{"formula": "orthorhombic TlGeI₃", "sg": "Pnma", "xc": "r²SCAN+rVV10", "energy of formation [eV/atom]": -0.48}
{"formula": "LaAg4Al", "sg": "Cmmm", "xc": "DFT (r2SCAN)", "energy of formation [eV/atom]": -0.27}
{"formula": "monoclinic Ba₆AsPo₂I₃", "sg": "C2/m", "xc": "r²SCAN+rVV10", "energy of formation [eV/atom]": -1.75}
{"formula": "tetragonal LaScGa", "sg": "P4/nmm", "xc": "DFT (r2SCAN)", "energy of formation [eV/atom]": -0.54}
{"formula": "tetragonal Tl₅IF₈", "sg": "I4̄", "xc": "DFT (r2SCAN)", "energy of formation [eV/atom]": -1.78}
{"formula": "Cu5MgO8", "sg": "F-43m", "xc": "DFT (r2SCAN)", "energy of formation [eV/atom]": -0.95}
{"formula": "Cr3Pd12In", "sg": "P4/mmm", "xc": "DFT (r2SCAN)", "energy of formation [eV/atom]": -0.24}
{"formula": "MnCoB2", "sg": "Pmn21", "xc": "DFT (r2SCAN)", "energy of formation [eV/atom]": -0.34}